Calculated properties

1. N diffusion along the Mo(110)/β-Si3N4(0001) coincidence interface, commensurate 15:2 interface supercell, rotated 19.5°, Si3N4 strained 3.6%/1.5%: DFT-PBEsol (remark: the same calculation in r2SCAN missed its lab check; an idealized interface) Em of interstitial N along [-111] 2.70 eV, Em of interstitial N along [1-12] 2.31 eV
2. N diffusion in fcc Au (bulk): DFT-r2SCAN (remark: this method missed its lab check) N interstitial migration energy barrier 0.72 eV
3. N diffusion along the coincidence interface of Mo(110) with N-terminated wurtzite AlN(000-1), commensurate 6:5 interface supercell, rotated 19.5°, AlN strained 1.4%/-0.6%: RPBE (remark: the same calculation in r2SCAN missed its lab check; an idealized interface) Em of interstitial N along [-111] 1.78 eV, Em of interstitial N along [1-12] 1.84 eV
4. N diffusion along the coincidence interface of Cu(111) with N-terminated wurtzite AlN(000-1), commensurate 13:9 interface supercell, rotated 13.9°, AlN strained -2.2%/-2.2%: DFT-r2SCAN (remark: this method missed its lab check; an idealized interface; the cell's two interfaces act on each other across the thin layer) Em of interstitial N along [-101] 0.54 eV, Em of interstitial N along [1-21] 0.54 eV